DFT results

| Formula | Symmetry | Functional | Result |
|---|---|---|---|
| BaSr2Mn2Si4O14 | C2 | PBEsol | formation energy per atom -2.78 eV/atom |
| Mn4PAs3 | Pm | PBEsol+DMFT | largest persistent d-electron local moment in the paramagnet 1.457 Bohr magnetons; largest instantaneous d-shell moment m_inst 2.329 Bohr magnetons; ratio of the quasiparticle effective mass to the band mass 2.979 |